Computed values

Calculations on Si: silicon with 3 N added, in charge state +1, structure 472684 with r2SCAN yield an energy relative to the starting structure of -4.50 eV.